First-principles data

The reaction Ru(tmm)(CO)3 → C7H5O3Ru* + H* (by C-H scission; Ru(tmm)(CO)3 = tricarbonyl(trimethylenemethane)ruthenium) at a full inhibitor layer of phenol (bound by phenol → C6H5O* + ½ H2; 2.5 per nm²) on clean Ru(0001) surface (slab cell with a surface area of 1.57 nm²) was studied in r²SCAN+rVV10, where its Bader charge on the reacting Ru atom in the transition state equals 0.13 e, its Bader charge on the reacting C atom in the transition state equals -0.35 e and its Bader charge on the reacting H atom in the transition state equals -0.02 e.
Within r²SCAN+rVV10, the reaction Ru(tmm)(CO)3 → Ru(tmm)(CO)2* + CO* (Ru(tmm)(CO)3 = tricarbonyl(trimethylenemethane)ruthenium) on clean Cu(110) surface (slab cell with a surface area of 1.08 nm²) is found to have a Bader charge on the reacting Ru atom in the transition state of 0.47 e and a Bader charge on the reacting C atom in the transition state of 0.81 e.